Simulation summary

amorphous In52Sn28Zn20 oxide by DFT-r2SCAN (remark: a learned potential made the glass) → low-frequency dielectric constant 14.471
amorphous AlPOx (Al:P = 74:26) by DFT-r2SCAN (remark: a learned potential made the glass) → low-frequency dielectric constant 6.834
amorphous Sn77Ga12In11 oxide by DFT-r2SCAN (remark: a learned potential made the glass) → low-frequency dielectric constant 14.020
amorphous In54Sn37Ga9 oxide by DFT-r2SCAN (remark: a learned potential made the glass) → low-frequency dielectric constant 15.932
amorphous silicon aluminum strontium oxide (Al/(Si+Al+Sr) = 0.09, Sr/(Si+Al+Sr) = 0.09) by DFT-r2SCAN (remark: a learned potential made the glass) → low-frequency dielectric constant 5.057
amorphous tin silicon oxide (Sn0.79Si0.21O2) by DFT-r2SCAN (remark: a learned potential made the glass) → low-frequency dielectric constant 12.512
amorphous Si-B-Zr-Ca-O-N (cation ratio Si:B:Zr:Ca = 51:25:17:7, N/(N+O) = 0.26) by DFT-r2SCAN (remark: a learned potential made the glass) → low-frequency dielectric constant 7.384
amorphous Ge22Se40Te38 by DFT-r2SCAN (remark: a learned potential made the glass) → low-frequency dielectric constant 13.469
amorphous B59Mg24Ge17 oxide by DFT-r2SCAN (remark: a learned potential made the glass) → low-frequency dielectric constant 5.425
amorphous In–As–S (18 at.% In, 44 at.% As and 38 at.% S) by DFT-r2SCAN (remark: a learned potential made the glass) → low-frequency dielectric constant 15.271
amorphous Al77B23 oxide by DFT-r2SCAN (remark: a learned potential made the glass) → low-frequency dielectric constant 6.888
amorphous Al60La40 oxide by DFT-r2SCAN (remark: a learned potential made the glass) → low-frequency dielectric constant 14.081